InGa$_{6}$AlSb$_{8}$ (No. 1), neutral In antisite on the Ga site (site 6 of 6), supercell of 32 atoms by r2SCAN -> mean outward relaxation of the nearest neighbours around the defect 0.128 Å, maximum host-atom displacement 0.143 Å
zinc telluride, substitutional Ir impurity at the Zn site, substitution level 1/16 by r2SCAN -> net magnetic moment of the simulation cell (spin only) 3 μ_B, maximum local spin moment 1.443 μ_B
CaMg$_{8}$Y$_{3}$ (No. 156), neutral Y vacancy (next to 3 Ca, 12 Mg and 1 Y), supercell of 36 atoms by HSE06 -> density of states within about 0.4 eV of the Fermi energy 0.714 states/eV per atom
CoCu$_{3}$Al (No. 107) by HISS -> density of states within about 0.2 eV of the Fermi energy 0.237 states/eV per atom, degree of spin polarisation around E$_{F}$ -16.00 %, maximum local spin moment 2.274 μ_B
K2LaReN4 (I-4), (100) surface, 15.2 Å film by HSE06 -> theoretical band gap 2.6 eV
(100)-oriented Nb$_{5}$W$_{2}$ surface (No. 139), d$_{slab}$ = 4.8 Å by HISS -> work function 3.6 eV
LaZnAl (No. 12), neutral Al vacancy, supercell of 24 atoms by PBEsol -> density of states within about 0.4 eV of the Fermi energy 0.679 states/eV per atom
(11-20)-oriented Pd$_{3}$Au$_{2}$In$_{2}$Sn surface (No. 160), d$_{slab}$ = 6.6 Å by HSE06 -> theoretical band gap 0.0 eV
(110)-oriented Hf$_{3}$Mn$_{2}$Ir surface (No. 123), d$_{slab}$ = 8.9 Å by r2SCAN -> magnetization M 0.5 μ_B/atom
SrIn$_{2}$I$_{4}$ (No. 12) by SevenNet-0 (machine-learned potential) -> lowest zone-center optical phonon frequency (negative if imaginary) 20.33 1/cm
(001)-oriented HfPtGe surface (No. 62), d$_{slab}$ = 19.1 Å by PET-OMAD-S (machine-learned potential) -> specific surface energy 2.1 J/m²
(100)-oriented Pd$_{8}$SnAs$_{2}$ surface (No. 2), d$_{slab}$ = 8.9 Å by r2SCAN -> mean nearest-neighbour distance 2.493 Å, film thickness (nucleus to nucleus) 7.841 Å, smallest interatomic separation 2.406 Å